DFT results

- Co2PCl (P3m1): DFT (PBEsol) energy of formation -0.1 eV/atom
- BAlAsN (P3m1, trigonal): DFT (PBEsol) energy of formation -0.6 eV/atom
- RuNiGe4 (R-3m, rhombohedral): DFT (PBE) energy of formation -0.1 eV/atom
- GePbC2 (P-6m2, hexagonal): r2SCAN meta-GGA (remark: doubtful: it includes the strain energy of another functional's geometry) energy of formation 1.7 eV/atom